r2SCAN+rVV10//rev-vdW-DF2 run on BN* → B* + N* on Al-terminated Al3Ta(110) (remark: not checked against measurements) finished: reaction energy (each species adsorbed separately) = 1.60 eV
r²SCAN run on low-density amorphous structure of InGaZnO4 at 4.75 grams per cubic centimetre, O atom (bonded to 1 In and 2 Ga; 3.42 Å from the defect) at interstitial H (charge +1; as a hydroxyl; nearest metals Ga at 2.5 Å, Ga at 2.7 Å, In at 2.8 Å, Ga at 3.3 Å and Ga at 3.9 Å) (remark: such values missed their lab check; a learned potential made the glass; includes a lasting rearrangement of the glass) finished: quadrupole coupling C_Q of ¹⁷O = 7.05 MHz, field-gradient asymmetry η = 0.14
HSE06-D3(BJ)//r2SCAN+rVV10 run on (0001) surface of fluorinated α-Al2O3, 10.2 F atoms/nm², reaction Al* + 3 F* + 3 H2(g) → Al vacancy + AlH3(g) + 3 HF(g) at a top Al atom (originally bonded to 3 F and 3 O), rebuilt surface structure, A_cell = 1.37 nm² (remark: r2SCAN+rVV10 missed its lab check on which materials etch; the starting site has a lower form; the surface has many rebuilt forms, and lower ones may exist) finished: overall reaction energy per atom removed = 9.35 eV
rev-vdW-DF2 run on SiO2(0001) (α-quartz, 9.7 geminal SiOH/nm²), ordered monolayer of the silanetriol C4H12O3Si (O-H* + R-Si(OH)3 → O-Si(OH)2R* + H2O, R = butyl), areal density 4.87 nm⁻², 1-molecule supercell (remark: this kind of calculation missed its lab check; such changes were mostly too negative; the silanes aren't cross-linked; includes a rearrangement of the surface) finished: change in work function on coating (the step in the vacuum level, with no band bending) = -1.43 eV
r2SCAN+rVV10 with HSE06 band edges run on molybdenite (MoS2) in P63/mmc, Zn interstitial (Zn(i)), chemical potentials referenced to the elemental phases (remark: a lower state may be missing; not checked against measurements) finished: formation energy with Fermi level in mid gap = 1.36 eV, most stable charge with Fermi level in mid gap = 1 e
ωB97X-D3(BJ) run on gaseous Y(EtCp)⁺, doublet, rearranged, cation of: (ethylcyclopentadienyl)yttrium finished: zero-point energy = 3.850 eV
r2SCAN+rVV10 run on BCl3 adsorbed on the amorphous HfO2 surface carrying 6.7 OH per square nanometre, molecularly adsorbed at 0.84 per nm² (remark: one small patch, and a learned potential made the glass; a bond of the surface opens) finished: deformation energy of the surface = 1.21 eV, deformation energy of the adsorbate = 2.21 eV, interaction energy of the deformed adsorbate and surface = -5.67 eV, nonlocal dispersion term of the adsorption energy = -0.38 eV, zero-point energy change on adsorption = 0.03 eV, highest harmonic wavenumber of the adsorbate = 1079 cm-1
r2SCAN+rVV10 run on Cu (111), bare, (diethylamino)trimethylsilane adsorbed, 0.88 nm² surface unit cell finished: shortest distance from the molecule's H to the surface's Cu = 2.17 Å, net Bader charge of the adsorbed molecule = -0.03 e
CCSD(T) with measured sublimation enthalpies and rev-vdW-DF2's formation energy of the solid run on reaction RhH(PF3)4(g) + SiCl4(g) + 3/2 H2(g) → RhSi(s) + 4 PF3(g) + 4 HCl(g) finished: reaction enthalpy at 298 K = 3.15 eV
PBEsol at r2SCAN's lattice run on c-Si, In–C defect pair (InSi–CSi), charge -1, C3v symmetry, local vibrational mode: the 2nd highest of 2 finished: harmonic wavenumber (64-site cell, one k-point) = 537 cm-1
r2SCAN+rVV10 run on SiH2(NEt2)2 adsorbed on bare Ru(0001), molecularly adsorbed at 0.63 per nm² (remark: at best metastable, as a reacted form is lower in r2SCAN+rVV10) finished: shortest bond from adsorbate H to surface Ru = 1.97 Å, largest change in C-H bond length on adsorption = 0.049 Å, largest change in Si-N bond length on adsorption = 0.031 Å, largest change in C-N bond length on adsorption = -0.021 Å
LAK on r2SCAN geometries run on amorphous In-Ga-Zn oxide (In:Ga:Zn = 4:2:3), O atom (bonded to 3 In and 1 Zn; 3.89 Å from the defect) at an O vacancy holding one H (charge +1; as H on metal; the missing O was bonded to 3 In and 1 Zn; nearest metals In at 2.1 Å, In at 2.3 Å, Zn at 2.4 Å, In at 2.7 Å and Zn at 3.1 Å) (remark: such values missed their lab check; a learned potential made the glass) finished: quadrupole coupling C_Q of ¹⁷O = -1.13 MHz
r2SCAN-D4//ωB97X-D3(BJ) run on the gas-phase dissociative ionization e⁻ + Si(NMe2)2(OMe) → Si(NMe2)2 + OCH3⁺ (rearranged) + 2 e⁻ (remark: not checked against measurements) finished: thermochemical threshold energy at 0 K = 10.39 eV
PBE0-D3(BJ)//ωB97X-D3(BJ) run on gas-phase dissociative ionization e⁻ + HfCp → Hf + Cp⁺ + 2 e⁻ (remark: not checked against measurements; an atom's spin-orbit lowering may be too small) finished: thermochemical threshold energy at 0 K = 12.51 eV
harmonic transition-state theory on RPBE//rev-vdW-DF2 run on the reaction AlCpI2* → AlI2* + (Cp)* on Al-terminated θ-CuAl2(001) finished: log10 of the backward rate constant in s⁻¹ (300 °C, per site at unit coverages) = 5.1, log10 of the reaction probability per collision from the gas (300 °C) = -3.7
r2SCAN on HSE06 geometries run on tetragonal SrTiO3, H–vacancy defect pair (H(i)–V(Sr)), charge 0, spin 1/2, about C1 symmetry, nucleus: Sr with 12 O at 2.56 to 2.93 Å, 2.93 Å from the atom with the most spin (remark: this charge is never the stable one; some of the distortion may be the host's own) finished: quadrupole coupling eQVzz/h of ⁸⁷Sr = 15.1 MHz, net spin on the atom (in its Voronoi cell) = -0.002 electrons
GGA-PBEsol run on Σ25(534)[11-2] symmetric tilt GB in fcc Ir (remark: not checked against measurements) finished: work of separation = 4.41 J/m²
GGA-PBEsol run on Ni in Fm-3m, under (110)[1-10] shear, all other stress components relaxed finished: lowest phonon frequency (over a small supercell's wavevectors without the translations, negative if imaginary, at 17.5% shear strain) = 1.91 THz
RPBE//r2SCAN+rVV10 run on step-and-terrace 4H-SiC(0001) surface, H-covered, with a step height of one bilayer, reaction SiCl2(g) + H* → SiHCl2* (insertion in a surface bond) at a surface C atom at a step's edge, surface cell area 2.62 nm² (remark: not checked against measurements) finished: adsorption energy before reaction (negative if bound) = 0.21 eV, reaction energy (from the separated reactants to the product) = -0.17 eV
PBEsol ΔSCF on r2SCAN+rVV10 geometries run on pristine TiN(100), surface Ti atom (bonded to 5 N, and to Cl of the adsorbate; level with the adsorbate-free surface's top heavy atom; one of 4 alike) beside intact adsorbed TiCl4, surface concentration Γ = 0.86 nm⁻² (remark: its lab check passed, but had no case like this; its calibration, in a metal, may not carry over) finished: core-level Ti 2p3/2 binding energy (from the Fermi level, calibrated to one measured line) = 454.88 eV
DLPNO-CCSD(T)/CBS//B3LYP-D4 plus ωB97M-V/SMD solvation run on NH3-assisted Si-O hydrolysis step in aqueous etching of SiO2 (modeled by the SiF3-OSiH3 cluster), 3 extra explicit H2O, [etchant] = 1 M, associative pathway (remark: this method missed its lab check) finished: Gibbs energy barrier at 25 °C (largest rise from the reactants or any minimum reached first) = 74.1 kJ/mol, log10 of the Eyring rate per bond in s⁻¹ (25 °C, 1 mol/L of etchant) = -0.2
transition-state theory on r2SCAN+rVV10 run on bare W(110), reaction nPrCOOH → C4H7O* + O* + H* (in which further bonds part too; nPrCOOH = butanoic acid), 1.13 nm² cell, gas at 10 Pa (remark: this method missed its lab check on sticking probabilities; the adsorbed molecule has a nearly broken bond; with estimated vibrations) finished: Arrhenius activation energy of the reaction from the adsorbed state (250 °C) = 0.47 eV, log10 of the prefactor of the reaction from the adsorbed state in s⁻¹ (250 °C) = 13.3, log10 of the rate constant of the reaction from the adsorbed state in s⁻¹ (250 °C) = 8.8
HSE06 on r2SCAN geometries run on amorphous oxide with a metal composition of In:Ga:Zn = 1:2:1, Ga atom (bonded to 5 O at 1.84 to 2.32 Å), sample 4, generated by quenching, no defect introduced (remark: such values missed their lab check; a learned potential made the glass) finished: quadrupole coupling C_Q of ⁷¹Ga = 26.7 MHz
RPBE//rev-vdW-DF2 run on MoF4 on Mo(321) (remark: the same calculation in rev-vdW-DF2 missed its lab check; some starts fell apart, so it may be short-lived) finished: adsorption energy (negative if bound) = -3.62 eV, formation energy (against Mo(s), HF(g) and H2(g)) = -3.64 eV
transition-state theory on r2SCAN+rVV10 run on a-Si3N4 with an areal density of 4.3 per nm² for NH2 and 4.3 per nm² for NH, reaction [C2H3O2]* + Ru(EtCp)2 → EtCp* + [C2H3O2]Ru(EtCp) (Ru(EtCp)2 = bis(ethylcyclopentadienyl)ruthenium) at a full inhibitor layer of acetic acid (bound by AcOH + NH2* → C2H3O2* + NH3; 4.3 per nm²), less one molecule per cell,, supercell area 1.16 nm², p_gas = 10 Pa (remark: not checked against measurements; from a constrained structure, not a true saddle; its edge-sharing tetrahedra may be unusually reactive; one patch of a glass that a learned potential made; the slab has a lower form; with estimated vibrations) finished: log10 of the prefactor of the reaction from the adsorbed state in s⁻¹ (250 °C) = 12.9, log10 of the rate constant of the reaction from the adsorbed state in s⁻¹ (250 °C) = -37.8
rev-vdW-DF2 run on BCl3 adsorbate on the clean (111) surface of rhodium, coverage 1.01 per nm², reacted: split into BCl2 (on Rh) and Cl (on Rh), 1 B-Cl bond opened (remark: the same calculation in r2SCAN+rVV10 missed its lab check; other products may be lower) finished: reactive adsorption energy from the gas (negative if exothermic) = -2.21 eV
ωB97M-V//ωB97X-D3(BJ) run on gaseous InH3(C2H4), name: (ethylene)trihydridoindium (remark: not checked against measurements) finished: vertical ionization energy = 10.06 eV, adiabatic ionization energy (the cation is rearranged) = 7.54 eV, adiabatic electron affinity = 0.46 eV, anion vertical detachment energy = 1.75 eV
HISS run on wurtzite GaN in P63mc, Rh on Ga's site, net spin 1 μB at charge +1 and 2 μB at charge 0 (remark: such values missed their lab check) finished: emission width at 0 K (electron capture at charge +1) = 0.50 eV, emission width at 0 K (hole capture at charge 0) = 0.43 eV
HSE06 on r2SCAN geometries run on amorphous Ga-Zn oxide (Ga:Zn = 1:2), O atom (bonded to 2 Ga and 1 Zn; to 2 Ga and 2 Zn without the defect; 2.81 Å from the defect) at an O vacancy holding two H (charge 0; as two H on metals; the missing O was bonded to 1 Ga and 3 Zn; nearest metals Zn at 1.6 Å, Ga at 1.9 Å, Zn at 1.9 Å, Zn at 3.0 Å and Zn at 3.2 Å) (remark: such values missed their lab check; a learned potential made the glass) finished: quadrupole coupling C_Q of ¹⁷O = 4.93 MHz
rev-vdW-DF2 run on SiHCl adsorbed on Si-terminated ZrSi2(021) (axes c < a < b) (remark: some starts fell apart, so it may be short-lived) finished: net Bader charge on the adsorbate = -0.11 e, work function change on adsorption (one adsorbate per 0.92 nm²) = 0.06 eV, highest harmonic wavenumber of the adsorbate = 2099 cm-1
LDA run on perovskite CaTiO3:La,Al (6 La_Ca + 6 Al_Ti per 8 f.u.), one special quasirandom structure, stress-free (remark: not checked against measurements) finished: energy relative to 0.25 perovskite CaTiO3 + 0.75 perovskite LaAlO3 = 64.5 meV per formula unit
LDA on r2SCAN geometries run on GaAs in P63mc, inversion domain boundary of the type IDB* on (11-20) (remark: not checked against measurements) finished: fault energy = 255 mJ/m²